First-principles data

According to DFT-r2SCAN, Ga2 Se3 in C2/m has a density of 5.440 g cm⁻³, a mean nearest-neighbour distance of 2.442 Å, a length of lattice vector a of 16.59 Å, a lattice constant b of 3.833 Å, a unit-cell parameter c of 7.403 Å and a conventional unit cell angle β of 102.6 °.